Computed values

With PBEsol, we obtain for the (11-20) Al1 B1 N2 surface (P3m1) (film 12.8 angstroms in thickness) an electron affinity of 2.6 eV.
Calculations on the (0001) ilmenite-type zinc metatitanate surface (film 13.8 angstroms in thickness) with PBEsol yield an electron affinity of 3.4 eV.